| formula | case | method | remark | result |
|---|---|---|---|---|
| the reaction NbCp(CO)4* → Nb(cyclo[CCHCHCHCH])(CO)4* + H* on Si-terminated NbSi2(10-12) precovered with 15.6 Nb per nm² | 2.05 nm² cell | harmonic transition-state theory on optB88-vdW//rev-vdW-DF2 | the same calculation in rev-vdW-DF2 missed its lab check on clean surfaces' barriers; the barrier may be too high, as the path starts above the reactants' lowest state; may be too fast, as any rise to the separated fragments isn't counted | log10 γ at 300 °C, γ = reaction probability per gas-surface collision 0.0 |
| the reaction MoOCl4* → MoOCl3* + Cl* on Mo(110) precovered with 10.7 O per nm² | 1.12 nm² cell | harmonic transition-state theory on RPBE//rev-vdW-DF2 | the layer has a lower arrangement that the search missed; the barrier may be far too high, as the path may not begin at the reactant's lowest pose; the layer rearranges into a higher form than its reference, and a lower one may exist; a lower path, on which other bonds change too, may exist; may be too fast, as any rise to the separated fragments isn't counted | common logarithm of the reaction probability per surface collision from the gas phase at 300 °C, layer blocking not included -5.9 |
| reaction Cu(acac)2* → Cu(acac)* + acac* on Al-terminated θ-CuAl2(001) | acac: acetylacetonate | harmonic transition-state theory on rev-vdW-DF2 | this method missed its lab check on barriers; the saddle has no imaginary mode on a rigid slab; the surface itself rearranges; it probably has a faster way to split | log10 γ at 300 °C, γ = reaction probability per gas-surface collision 0.0 |
| the reaction Ru(C6H6)(chd)* → Ru(chd)* + C6H6* on Ru(0001) precovered with 3.8 NH per nm² | 1.59 nm² cell, chd: 1,3-cyclohexadiene | harmonic transition-state theory on r2SCAN+rVV10//rev-vdW-DF2 | the same calculation in rev-vdW-DF2 missed its lab check on clean surfaces' barriers; the path may rise further; any barrier to entering the layer is left out; only an estimate, as no saddle converged; may be too fast, as any rise to the separated fragments isn't counted | common logarithm of the reaction probability per surface collision from the gas phase at 300 °C, layer blocking not included -0.5 |
| reaction Ti(CH3)2Cp2* → Ti(CH3)Cp2* + CH3* on Si-terminated C54-TiSi2(111) precovered with 8.8 Si per nm² | A = 1.82 nm² | harmonic transition-state theory on r2SCAN+rVV10//rev-vdW-DF2 | the same calculation in rev-vdW-DF2 missed its lab check on clean surfaces' barriers; the search may have missed a lower arrangement of the layer; may be too fast, as any rise to the separated fragments isn't counted | log10 γ at 300 °C, γ = reaction probability per gas-surface collision -0.1 |
| breakdown of Rh(CH2CHCH2)3* into Rh(CH2CHCH2)2* and CH2CHCH2* on an Rh(111) surface carrying a preadsorbed O layer of 10.2 atoms per nm² | A = 1.57 nm² | harmonic transition-state theory on rev-vdW-DF2 | this method missed its lab check on clean surfaces' barriers; the path may rise further; any barrier to entering the layer is left out; only an estimate, as no saddle converged; may be too fast, as any rise to the separated fragments isn't counted | common logarithm of the reaction probability per surface collision from the gas phase at 300 °C, layer blocking not included 0.0 |
| splitting of adsorbed N2 into 2 adsorbed nitrogen atoms on the iridium (111) surface carrying 3.9 NH species per square nanometer | A = 1.03 nm² | harmonic transition-state theory on r2SCAN+rVV10//rev-vdW-DF2 | the same calculation in rev-vdW-DF2 missed its lab check on clean surfaces' barriers; the barrier may be far too high, as the path may not begin at the reactant's lowest pose; counts from the reactant's rearranged layer; the top may be too high, as its layer is in a higher form than the reactant's; the search may have missed a lower arrangement of the layer | common logarithm of the reaction probability per surface collision from the gas phase at 300 °C, layer blocking not included -23.8 |
| dissociation of adsorbed Si3H8 into adsorbed SiH3SiH2SiH2 and an adsorbed H atom on Ni-terminated δ-Ni2Si(100) (axes b < a < c) | - | harmonic transition-state theory on RPBE//rev-vdW-DF2 | the barrier may be too low, as DFT didn't follow the whole path; it probably has a faster way to split | log10 γ at 300 °C, γ = reaction probability per gas-surface collision 0.0 |